Computed values

At the HSE06-D3(BJ)//r2SCAN+rVV10 level, the etch step (*NH)3SiF + HF(g) + HF(g) → (*NH)2SiF2 + *NH2 + HF(g) (HF breaking the Si-N back bond, with a second HF as the proton's relay; NH in place of three of the site's O neighbours) on α-cristobalite SiO2(101) with 4.9 single silanols per nm² (1.63 nm² cell) (remark: r2SCAN+rVV10 missed its lab check on barriers; a higher saddle may lie on the way; the saddle covers only a later part of the step; the saddle covers only part of the step) shows a backward barrier from the adsorbed product state of 0.32 eV.
At the r2SCAN+rVV10 level, the reaction ZnEt2 → ZnEt* + Et* (dissociative adsorption) on monolayer MoS2, with one top S in 16 missing (1.40 nm² cell) (remark: this method missed its lab check on barriers; a structure isn't fully relaxed) shows a barrier for the reverse reaction of 0.03 eV.